[DD-PBE0 on HSE06 geometries] wurtzite GaN in P63mc, Ge on Ga's site next to a vacancy of Ga, charge 0, spin 1, about C1 symmetry, nucleus: Ga with 4 N at 1.92 to 1.95 Å, 1.92 Å from the atom with the most spin, the higher in isotropic coupling's size of 2 such: ⁶⁹Ga quadrupole coupling constant = 10.7 MHz, net spin within the atom's Voronoi cell = -0.003 electrons
[r2SCAN on HSE06 geometries] β-Ga2O3, Cr at the Ga position (Cr(Ga)), charge +1, spin 1, on the Ga site with 6 O at a mean 2.00 Å, about Cs symmetry, nucleus: Ga with 4 O at 1.83 to 1.89 Å, 3.44 Å from the atom with the most spin, mean of 2 alike: ⁶⁹Ga quadrupole coupling constant = 18.5 MHz, net spin within the atom's Voronoi cell = 0.001 electrons